Y4SiSbTe2 in P2/m by r2SCAN+rVV10 -> 46 component of the elastic stiffness tensor in Voigt notation 19.1 GPa
orthorhombic CuGa2Y in Cmcm by r²SCAN -> 11 component of the elastic stiffness tensor in Voigt notation 124 GPa, 12 component of the elastic stiffness tensor in Voigt notation 92.1 GPa, 13 component of the elastic stiffness tensor in Voigt notation 50.8 GPa, 22 component of the elastic stiffness tensor in Voigt notation 140 GPa, 23 component of the elastic stiffness tensor in Voigt notation 67.2 GPa, 33 component of the elastic stiffness tensor in Voigt notation 178 GPa
orthorhombic InSc2Zn3 in Fmmm by r²SCAN -> 44 component of the elastic stiffness tensor in Voigt notation 67.9 GPa, 55 component of the elastic stiffness tensor in Voigt notation 54.5 GPa, 66 component of the elastic stiffness tensor in Voigt notation 49.8 GPa
tetragonal Ca2FeGe4Pt3 in P-4m2 by r²SCAN -> 11 component of the elastic stiffness tensor in Voigt notation 148 GPa, 12 component of the elastic stiffness tensor in Voigt notation 74.3 GPa, 13 component of the elastic stiffness tensor in Voigt notation 102 GPa, 33 component of the elastic stiffness tensor in Voigt notation 157 GPa, 44 component of the elastic stiffness tensor in Voigt notation 39.1 GPa, 66 component of the elastic stiffness tensor in Voigt notation 23.3 GPa
rhombohedral Ge4Pd3 in R-3m by r²SCAN -> 11 component of the elastic stiffness tensor in Voigt notation 148 GPa, 12 component of the elastic stiffness tensor in Voigt notation 113 GPa, 13 component of the elastic stiffness tensor in Voigt notation 89.8 GPa, 33 component of the elastic stiffness tensor in Voigt notation 217 GPa, 44 component of the elastic stiffness tensor in Voigt notation 38.1 GPa, 14 component of the elastic stiffness tensor in Voigt notation 2.7 GPa
tetragonal AgO8Te2Y in I-4 by r²SCAN -> 16 component of the elastic stiffness tensor in Voigt notation 16.0 GPa
monoclinic C3N2Ti6 in C2/m by r²SCAN -> 11 component of the elastic stiffness tensor in Voigt notation 449 GPa, 12 component of the elastic stiffness tensor in Voigt notation 115 GPa, 13 component of the elastic stiffness tensor in Voigt notation 114 GPa, 22 component of the elastic stiffness tensor in Voigt notation 456 GPa, 23 component of the elastic stiffness tensor in Voigt notation 115 GPa, 33 component of the elastic stiffness tensor in Voigt notation 457 GPa
rhombohedral Ag6Au in R-3m by r²SCAN (remark: elastically unstable) -> 11 component of the elastic stiffness tensor in Voigt notation 163 GPa, 12 component of the elastic stiffness tensor in Voigt notation 89.9 GPa, 13 component of the elastic stiffness tensor in Voigt notation 68.5 GPa, 33 component of the elastic stiffness tensor in Voigt notation 180 GPa, 44 component of the elastic stiffness tensor in Voigt notation 15.4 GPa, 14 component of the elastic stiffness tensor in Voigt notation 30.3 GPa
monoclinic Cs8Ni3O8 in C2/m by r2SCAN+U+rVV10 -> 44 component of the elastic stiffness tensor in Voigt notation 5.0 GPa, 55 component of the elastic stiffness tensor in Voigt notation 8.1 GPa, 66 component of the elastic stiffness tensor in Voigt notation 5.0 GPa, 15 component of the elastic stiffness tensor in Voigt notation 6.9 GPa, 25 component of the elastic stiffness tensor in Voigt notation -1.4 GPa, 35 component of the elastic stiffness tensor in Voigt notation 2.0 GPa
tetragonal Cu5Mg2Zn in P4/mmm by r²SCAN -> 11 component of the elastic stiffness tensor in Voigt notation 187 GPa, 12 component of the elastic stiffness tensor in Voigt notation 31.6 GPa, 13 component of the elastic stiffness tensor in Voigt notation 102 GPa, 33 component of the elastic stiffness tensor in Voigt notation 115 GPa, 44 component of the elastic stiffness tensor in Voigt notation 80.7 GPa, 66 component of the elastic stiffness tensor in Voigt notation 10.0 GPa
CsRb2PaO4 in C2/m by r²SCAN -> 44 component of the elastic stiffness tensor in Voigt notation 23.2 GPa, 55 component of the elastic stiffness tensor in Voigt notation 18.0 GPa, 66 component of the elastic stiffness tensor in Voigt notation 18.7 GPa, 15 component of the elastic stiffness tensor in Voigt notation -2.5 GPa, 25 component of the elastic stiffness tensor in Voigt notation -5.5 GPa, 35 component of the elastic stiffness tensor in Voigt notation -20.9 GPa
Ti4Mo3Rh in Pmmm by r²SCAN -> 11 component of the elastic stiffness tensor in Voigt notation 253 GPa, 12 component of the elastic stiffness tensor in Voigt notation 150 GPa, 13 component of the elastic stiffness tensor in Voigt notation 160 GPa, 22 component of the elastic stiffness tensor in Voigt notation 240 GPa, 23 component of the elastic stiffness tensor in Voigt notation 168 GPa, 33 component of the elastic stiffness tensor in Voigt notation 247 GPa